Simulation summary

C18H16CdN14O2 in P-1; r²SCAN+rVV10; Pugh's ductility index (B/G): 3.00; longitudinal speed of sound: 4.32 km/s; transverse sound velocity: 2.07 km/s; average speed of sound: 2.33 km/s; T_Debye: 327 K; minimum phonon thermal conductivity: 1.0 W m⁻¹ K⁻¹